r2SCAN on HSE06 geometries run on 3C-SiC, Ga dopant on a Si site (GaSi), 3C polytype, charge 0, spin 1/2, about C3v symmetry, nucleus: C with 4 Si at 1.88 to 1.89 Å, 6.31 Å from the atom with the most spin, mean of 3 alike finished: ∫(ρ↑ − ρ↓) dV over the atom's Voronoi cell = 0.016 electrons
r2SCAN on HSE06 geometries run on o-HfO₂ (Pca2₁), Ta–Mg defect pair (TaHf–MgHf), charge 0, spin 1/2, about C1 symmetry, nucleus: Ta with 7 O at 1.86 to 2.22 Å, part of the defect, 3.49 Å from the atom with the most spin (remark: this charge is never the stable one; the electron may be partly the host's own) finished: ∫(ρ↑ − ρ↓) dV over the atom's Voronoi cell = -0.001 electrons